Computed values

When a neutral S interstitial in NiSO4 [Cmcm] (48-atom cell) is calculated with PBEsol+DMFT (remark: not the ground state), the maximum dynamically screened moment of a d shell in the paramagnetic state is 1.883 μ_B and the maximum short-time (τ = 0) d-shell moment is 1.916 μ_B.
We ran HSE06 on orthorhombic Co5GaC2 [Immm, #71] (remark: not the ground state; doubtful) and found that its volume per atom is 10.1 Å^3/atom.
When monoclinic Nb4Mo8IrRh3 [Cm, #8] is calculated with PET-MAD-S 1.6 (machine-learned potential), the volume per atom is 15.8 Å^3/atom.
When a neutral vacant Nb site (next to 12 Mn and 4 Nb) in trigonal Nb3Mn8Si [P3m1, #156] (36-atom cell, from the pure elements) is calculated with PBEsol, the E_f is 3.57 eV.